* triclinic In3Hf4Ta3O20 (P-1): r²SCANh volume per atom 12.1 A^3/atom
* monoclinic NaNb3O8 (C2/c): GGA-PBEsol density 4.88 g/cm^3